Relaxed structures from a DFT study of the reaction PH3(g) + Cl* → PH2* + HCl(g) (exchange with a surface group; the molecule's H atom bonds to the surface group's Cl atom, and the rest of the molecule stays on the surface) at a surface Ga atom on otherwise clean GaAs(001)-c(4×4)α

They can include metastable forms and reference structures, such as a clean host or a free molecule. Learned potentials proposed many of the starting structures, and made any amorphous part.

A slab (As35ClGa27H16P), relaxed in r2SCAN+rVV10 with the first 28 atoms held:
80
Lattice="11.2954 0 0 0 11.2954 0 0 0 27.5" pbc="T T F"
H 0.589 0.589 6
H 6.237 0.589 6
H 2.235 2.235 6
H 7.882 2.235 6
H 5.058 5.058 6
H 10.706 5.058 6
H 0.589 6.237 6
H 6.237 6.237 6
H 2.235 7.882 6
H 7.882 7.882 6
H 5.058 10.706 6
H 10.706 10.706 6
As 1.412 1.412 6.994
As 7.06 1.412 6.994
As 4.236 4.236 6.994
As 9.883 4.236 6.994
As 1.412 7.06 6.994
As 7.06 7.06 6.994
As 4.236 9.883 6.994
As 9.883 9.883 6.994
Ga 2.824 0 8.406
Ga 8.472 0 8.406
Ga 0 2.824 8.406
Ga 5.648 2.824 8.406
Ga 2.824 5.648 8.406
Ga 8.472 5.648 8.406
Ga 0 8.472 8.406
Ga 5.648 8.472 8.406
As 9.878 1.433 9.814
As 4.231 1.461 9.821
As 1.463 4.232 9.822
As 7.091 4.209 9.812
As 4.208 7.094 9.815
As 9.887 7.105 9.822
As 1.436 9.876 9.814
As 7.104 9.888 9.82
Ga 0.037 0.033 11.226
Ga 5.692 0.049 11.206
Ga 8.552 2.884 11.247
Ga 5.615 5.616 11.181
Ga 0.048 5.689 11.207
Ga 2.906 2.905 11.28
Ga 2.883 8.552 11.254
Ga 8.598 8.601 11.251
As 7.096 7.091 12.445
As 1.46 1.472 12.607
As 7.119 1.467 12.648
As 10.012 4.229 12.628
As 4.235 10.012 12.636
As 1.464 7.121 12.654
As 4.269 4.274 12.775
As 9.97 9.972 12.763
Ga 8.465 5.648 13.808
Ga 5.65 8.445 13.814
Ga 2.842 0.159 14.123
Ga 8.693 0.304 14.135
Ga 5.657 2.743 14.149
Ga 0.119 2.833 14.135
Ga 0.287 8.685 14.144
Ga 2.723 5.642 14.154
As 9.94 7.033 15.222
As 7.051 9.93 15.21
As 7.165 4.33 15.397
As 4.32 7.134 15.428
As 10.167 1.408 15.71
As 4.234 1.465 15.683
As 1.44 4.218 15.678
As 1.392 10.19 15.714
Ga 3.553 9.3 16.155
Ga 9.225 3.527 16.41
As 8.029 8.022 16.433
Ga 6.202 6.18 16.616
As 10.889 5.386 16.829
As 5.388 10.876 16.804
H 8.588 8.58 17.724
H 7.365 2.02 18.679
P 8.429 2.944 18.684
Cl 6.001 5.908 18.778
H 9.35 2.24 19.484
H 7.94 3.883 19.613

A slab (As35ClGa27H16P), relaxed in r2SCAN+rVV10 with the first 28 atoms held:
80
Lattice="11.2954 0 0 0 11.2954 0 0 0 27.5" pbc="T T F"
H 0.589 0.589 6
H 6.237 0.589 6
H 2.235 2.235 6
H 7.882 2.235 6
H 5.058 5.058 6
H 10.706 5.058 6
H 0.589 6.237 6
H 6.237 6.237 6
H 2.235 7.882 6
H 7.882 7.882 6
H 5.058 10.706 6
H 10.706 10.706 6
As 1.412 1.412 6.994
As 7.06 1.412 6.994
As 4.236 4.236 6.994
As 9.883 4.236 6.994
As 1.412 7.06 6.994
As 7.06 7.06 6.994
As 4.236 9.883 6.994
As 9.883 9.883 6.994
Ga 2.824 0 8.406
Ga 8.472 0 8.406
Ga 0 2.824 8.406
Ga 5.648 2.824 8.406
Ga 2.824 5.648 8.406
Ga 8.472 5.648 8.406
Ga 0 8.472 8.406
Ga 5.648 8.472 8.406
As 9.876 1.436 9.814
As 4.231 1.463 9.821
As 1.461 4.232 9.821
As 7.093 4.208 9.815
As 4.209 7.09 9.813
As 9.887 7.104 9.82
As 1.433 9.878 9.814
As 7.105 9.887 9.822
Ga 0.032 0.037 11.227
Ga 5.69 0.049 11.207
Ga 5.617 5.614 11.184
Ga 0.049 5.692 11.207
Ga 2.884 8.552 11.246
Ga 2.904 2.906 11.279
Ga 8.552 2.883 11.254
Ga 8.6 8.598 11.252
As 7.09 7.096 12.448
As 1.472 1.461 12.606
As 10.012 4.235 12.636
As 1.468 7.119 12.647
As 4.229 10.013 12.626
As 7.12 1.465 12.654
As 4.274 4.266 12.776
As 9.97 9.97 12.765
Ga 8.444 5.647 13.815
Ga 5.644 8.466 13.809
Ga 2.833 0.118 14.132
Ga 8.683 0.288 14.145
Ga 0.158 2.84 14.123
Ga 2.743 5.655 14.148
Ga 0.304 8.693 14.134
Ga 5.642 2.719 14.158
As 9.933 7.05 15.207
As 7.025 9.943 15.225
As 7.132 4.319 15.432
As 4.328 7.163 15.397
As 4.215 1.436 15.682
As 10.189 1.393 15.715
As 1.464 4.233 15.681
As 1.408 10.172 15.705
Ga 9.301 3.554 16.156
As 8.022 8.03 16.425
Ga 3.511 9.214 16.42
Ga 6.185 6.208 16.615
As 10.877 5.39 16.804
As 5.378 10.879 16.836
H 8.569 8.579 17.724
P 2.935 8.358 18.704
Cl 5.962 6.044 18.789
H 1.548 8.279 18.933
H 3.334 7.063 19.086
H 3.318 9.076 19.855

A slab (As35ClGa27H16P), relaxed in r2SCAN+rVV10 with the first 28 atoms held:
80
Lattice="11.2954 0 0 0 11.2954 0 0 0 27.5" pbc="T T F"
H 0.589 0.589 6
H 6.237 0.589 6
H 2.235 2.235 6
H 7.882 2.235 6
H 5.058 5.058 6
H 10.706 5.058 6
H 0.589 6.237 6
H 6.237 6.237 6
H 2.235 7.882 6
H 7.882 7.882 6
H 5.058 10.706 6
H 10.706 10.706 6
As 1.412 1.412 6.994
As 7.06 1.412 6.994
As 4.236 4.236 6.994
As 9.883 4.236 6.994
As 1.412 7.06 6.994
As 7.06 7.06 6.994
As 4.236 9.883 6.994
As 9.883 9.883 6.994
Ga 2.824 0 8.406
Ga 8.472 0 8.406
Ga 0 2.824 8.406
Ga 5.648 2.824 8.406
Ga 2.824 5.648 8.406
Ga 8.472 5.648 8.406
Ga 0 8.472 8.406
Ga 5.648 8.472 8.406
As 9.875 1.447 9.821
As 4.232 1.451 9.824
As 1.451 4.233 9.824
As 7.093 4.212 9.807
As 4.213 7.092 9.807
As 9.88 7.107 9.816
As 1.447 9.875 9.821
As 7.106 9.881 9.817
Ga 0.024 0.025 11.221
Ga 5.693 0.031 11.209
Ga 5.604 5.603 11.172
Ga 0.029 5.693 11.209
Ga 2.9 2.9 11.269
Ga 8.562 2.919 11.259
Ga 2.919 8.561 11.257
Ga 8.606 8.606 11.256
As 7.085 7.083 12.422
As 1.459 1.459 12.595
As 7.129 1.469 12.604
As 1.467 7.13 12.6
As 9.976 4.287 12.689
As 4.288 9.975 12.685
As 4.262 4.262 12.765
As 9.971 9.971 12.772
Ga 8.403 5.733 13.896
Ga 5.735 8.405 13.891
Ga 2.834 0.125 14.104
Ga 8.628 0.281 14.125
Ga 5.665 2.706 14.104
Ga 0.129 2.834 14.108
Ga 2.704 5.666 14.099
Ga 0.281 8.628 14.124
As 9.895 7.137 15.264
As 7.138 9.893 15.265
As 7.107 4.28 15.412
As 4.276 7.111 15.399
As 4.25 1.423 15.634
As 1.43 4.252 15.638
As 10.158 1.389 15.687
As 1.387 10.159 15.685
Ga 9.301 3.559 16.158
Ga 3.557 9.3 16.156
H 9.738 9.736 16.593
Ga 5.673 5.685 16.745
As 10.861 5.413 16.785
As 8.666 8.664 16.808
As 5.412 10.858 16.785
H 3.322 3.25 17.679
P 4.214 4.246 18.109
Cl 6.498 6.544 18.59
H 3.423 5.045 18.956
H 5.005 3.576 19.062

A slab (As35Ga27H15P), relaxed in r2SCAN+rVV10 with the first 28 atoms held:
78
Lattice="11.2954 0 0 0 11.2954 0 0 0 27.5" pbc="T T F"
H 0.589 0.589 6
H 6.237 0.589 6
H 2.235 2.235 6
H 7.882 2.235 6
H 5.058 5.058 6
H 10.706 5.058 6
H 0.589 6.237 6
H 6.237 6.237 6
H 2.235 7.882 6
H 7.882 7.882 6
H 5.058 10.706 6
H 10.706 10.706 6
As 1.412 1.412 6.994
As 7.06 1.412 6.994
As 4.236 4.236 6.994
As 9.883 4.236 6.994
As 1.412 7.06 6.994
As 7.06 7.06 6.994
As 4.236 9.883 6.994
As 9.883 9.883 6.994
Ga 2.824 0 8.406
Ga 8.472 0 8.406
Ga 0 2.824 8.406
Ga 5.648 2.824 8.406
Ga 2.824 5.648 8.406
Ga 8.472 5.648 8.406
Ga 0 8.472 8.406
Ga 5.648 8.472 8.406
As 9.876 1.436 9.814
As 4.232 1.46 9.822
As 1.461 4.232 9.822
As 7.094 4.207 9.813
As 4.207 7.094 9.813
As 9.889 7.103 9.821
As 1.436 9.876 9.814
As 7.103 9.889 9.82
Ga 0.03 0.03 11.22
Ga 5.694 0.051 11.21
Ga 5.611 5.61 11.177
Ga 0.052 5.694 11.21
Ga 8.598 8.598 11.248
Ga 2.905 2.905 11.279
Ga 8.554 2.885 11.255
Ga 2.885 8.554 11.255
As 7.089 7.089 12.435
As 1.461 1.462 12.6
As 10.012 4.239 12.637
As 4.239 10.011 12.638
As 7.121 1.469 12.655
As 1.47 7.121 12.656
As 4.269 4.269 12.773
As 9.968 9.968 12.759
Ga 8.446 5.658 13.815
Ga 5.656 8.442 13.816
Ga 2.842 0.154 14.125
Ga 8.687 0.29 14.138
Ga 0.152 2.842 14.125
Ga 0.289 8.687 14.137
Ga 5.658 2.745 14.157
Ga 2.746 5.657 14.159
As 9.928 7.049 15.215
As 7.049 9.926 15.214
As 7.121 4.358 15.426
As 4.359 7.118 15.432
As 10.178 1.396 15.712
As 4.229 1.461 15.68
As 1.46 4.228 15.679
As 1.396 10.178 15.711
Ga 9.279 3.557 16.139
Ga 3.556 9.279 16.134
As 8.029 8.031 16.457
As 10.87 5.376 16.803
Ga 6.193 6.186 16.761
As 5.376 10.867 16.801
H 8.636 8.637 17.705
H 4.967 4.964 18.904
P 6.081 5.835 19.054
H 5.256 6.973 19.275
